DFT-r2SCAN run on amorphous In-Ga-Zn oxide (In:Ga:Zn = 2:1:2), Zn atom (bonded to 5 O; 3.39 Å from the defect) at an O vacancy holding one H (charge -1; as H on metal; the missing O was bonded to 1 In, 1 Ga and 1 Zn; nearest metals Ga at 1.5 Å, Zn at 1.9 Å, In at 2.0 Å, Zn at 3.4 Å and Zn at 3.7 Å) (remark: such values missed their lab check; a learned potential made the glass; it may ionize in a larger cell; metals trap two of the electrons, and in HSE06 such forms are almost never as stable as charge +1; the sign means little, as η is near 1) finished: quadrupole coupling C_Q of ⁶⁷Zn = -15.5 MHz, field-gradient asymmetry η = 0.97
LAK on r²SCAN geometries run on amorphous In-Zn-O with In:Zn = 1:2, Zn atom (with a share of the trapped electrons; neighbours O at 1.89, 2.05 and 2.07 Å; nearest metal In at 2.46 Å; 3.06 Å from the defect) at an O vacancy holding one H (charge -1; as H on metal; the missing O was bonded to 3 Zn; nearest metals Zn at 1.7 Å, Zn at 1.7 Å, Zn at 2.8 Å, Zn at 3.1 Å and In at 3.1 Å) (remark: such values missed their lab check; a learned potential made the glass; it may ionize in a larger cell; metals trap two of the electrons, and in HSE06 such forms are almost never as stable as charge +1; includes a lasting rearrangement of the glass) finished: quadrupole coupling C_Q of ⁶⁷Zn = -25.5 MHz, field-gradient asymmetry η = 0.61
LAK on r²SCAN geometries run on amorphous In-Zn oxide (In:Zn = 1:5), Zn atom (bonded to 4 O; to 5 O without the defect; 2.57 Å from the defect) at an O vacancy (charge +2; the missing O was bonded to 4 Zn; nearest metals Zn at 2.2 Å, Zn at 2.2 Å, Zn at 2.3 Å, Zn at 2.6 Å and In at 2.9 Å) (remark: such values missed their lab check; a learned potential made the glass) finished: quadrupole coupling C_Q of ⁶⁷Zn = 19.5 MHz
LAK on r²SCAN geometries run on amorphous Ga-Zn-O with Ga:Zn = 1:2, Zn atom (bonded to 4 O; 3.74 Å from the defect) at an O vacancy holding one H (charge +1; as H on metal; the missing O was bonded to 2 Ga and 1 Zn; nearest metals Zn at 1.9 Å, Ga at 2.0 Å, Ga at 2.4 Å, Zn at 3.2 Å and Ga at 3.3 Å) (remark: such values missed their lab check; a learned potential made the glass) finished: quadrupole coupling C_Q of ⁶⁷Zn = 32.2 MHz